Calculated properties

Task: estimate the transition-state theory on rev-vdW-DF2//r2SCAN+rVV10 result for the reaction C4H12NOSi* + H* → C4H13NOSi at a full inhibitor layer of bis(dimethylamino)dimethylsilane (bound by SiMe2(NMe2)2 + H* → SiC4H12N* + C2H7N; 1.4 per nm²) on Cu2O(100) with 5.6 bridging OH per nm² (a model of copper's native oxide) (1.43 nm² cell) (remark: r2SCAN+rVV10 missed its lab check on layers' densities and losses; its electronic state is in doubt).
Answer: activation energy from the local Arrhenius slope for gaseous product desorption at 250 °C 1.27 eV and log10 of the desorption rate constant of the gaseous product in s⁻¹ at 250 °C 7.5

Q: What does RPBE//r2SCAN+rVV10 give for the reaction AlHMe2 → C2H6Al* + H* (by C-H scission, with the H going to the surface's N; AlHMe2 = hydridodimethylaluminium) on clean TiN(100) surface (slab cell with a surface area of 1.16 nm²) (remark: r2SCAN+rVV10 missed its lab check on barriers)?
A: The activation barrier from the adsorbed state is 1.67 eV and the transition-state energy relative to the separated reactants is 0.50 eV.